UPa₂Cs₃As₆ (space group C2/m, monoclinic) / r2SCAN+rVV10 / calculated band gap: 0.8 eV
Pu₂DyBa₃O₉ (space group P3̄m1, trigonal) / r2SCAN meta-GGA (remark: 4f levels left out) / calculated band gap: 0.0 eV
VNi9Ga2 (space group P4/mmm) / r2SCAN meta-GGA / calculated band gap: 0.0 eV
LiLaNiP2 (space group P4/nmm) / r2SCAN meta-GGA / calculated band gap: 0.0 eV
AlCr₃ (space group Fm3̄m, cubic) / HSE06 hybrid DFT / calculated band gap: 0.0 eV
MgFe₃P₃O₁₂ (space group P1, triclinic) / HSE06 hybrid DFT / calculated band gap: 1.5 eV
Zn₂CdS₃ (space group Cc, monoclinic) / HSE06 hybrid DFT / calculated band gap: 2.8 eV
Co₂Ni₃Se₈ (space group C2/m, monoclinic) / HSE06 hybrid DFT / calculated band gap: 0.0 eV
Cu₂YLaO₂S₂ (space group P4mm, tetragonal) / HSE06 hybrid DFT / calculated band gap: 2.7 eV
MgScZr2N4 (space group Imma) / r2SCAN meta-GGA / calculated band gap: 0.0 eV
InFeCsF₆ (space group C2, monoclinic) / HSE06 hybrid DFT / calculated band gap: 2.8 eV
InSr₂TeS₅ (space group Cmc2₁, orthorhombic) / HSE06 hybrid DFT / calculated band gap: 0.0 eV
Rb4Mg3H10 (space group I4/mmm) / HSE06 hybrid DFT / calculated band gap: 3.8 eV
ScIrAl (space group P-62m) / r2SCAN meta-GGA / calculated band gap: 0.0 eV
Al₂PbSe₂S₂ (space group Cccm, orthorhombic) / HSE06 hybrid DFT / calculated band gap: 3.0 eV
MoNb₃Te₈ (space group Pm, monoclinic) / HSE06 hybrid DFT / calculated band gap: 0.2 eV
Ca₃Tl₂Cl₈ (space group C2/m, monoclinic) / HSE06 hybrid DFT / calculated band gap: 5.6 eV
PtMg₃ (space group P6₃cm, hexagonal) / r2SCAN meta-GGA / calculated band gap: 0.0 eV
Cu₂SrBaS₂F₂ (space group P4mm, tetragonal) / HSE06 hybrid DFT / calculated band gap: 2.9 eV
chalcopyrite CdSiSb₂ / GW (G₀W₀@r2SCAN) / calculated band gap: 0.9 eV
Sc2FeAuC (space group P4/mmm) / r2SCAN meta-GGA / calculated band gap: 0.0 eV
Rb₂Sb₄S₇ (space group P2₁/c, monoclinic) / HSE06 hybrid DFT / calculated band gap: 1.9 eV
Ag₅SrF₈ (space group I4̄m2, tetragonal) / HSE06 hybrid DFT / calculated band gap: 1.0 eV
Cs₃BiP₂O₈ (space group P3̄m1, trigonal) / HSE06 hybrid DFT / calculated band gap: 5.1 eV